r2SCAN run on Co2Ni3Ru [P3m1, trigonal] finished: calculated band gap = 0.0 eV
PBEsol run on ClI5K2Na4 [C2/m, monoclinic] finished: calculated band gap = 3.4 eV
PBEsol+DMFT run on NbSn2Te4 [C2/m, monoclinic], on the lattice of Ti2NbTe4 finished: calculated band gap = 0.0 eV
HSE06 run on Al8P5Sb3 [Amm2, orthorhombic] finished: calculated band gap = 1.3 eV
M08-HX run on Ga3SSe2 [P3m1, trigonal] finished: calculated band gap = 3.9 eV
HSEsol run on MgCr5S8 [F-43m] finished: calculated band gap = 0.0 eV
optB88-vdW run on MoS2Se2V [P-6m2, hexagonal] finished: calculated band gap = 0.0 eV
HSEsol run on GeSc4Te3 [Pm-3m, cubic], +2% biaxial strain in the (001) plane finished: calculated band gap = 0.0 eV
LDA run on Kr [Im-3m], at 2 GPa finished: calculated band gap = 7.0 eV [experiment: Kr (solid, Fm-3m) at ambient pressure: band gap = 11.7 eV]
r2SCAN run on C7H9NO2Se [P1], +2.4% uniaxial strain along [001] finished: calculated band gap = 4.4 eV
HSE06 run on Hg3MgS2Se2 [Cmm2] finished: calculated band gap = 1.0 eV
HSE06 run on As3Ga5NP [Cm, monoclinic] finished: calculated band gap = 0.7 eV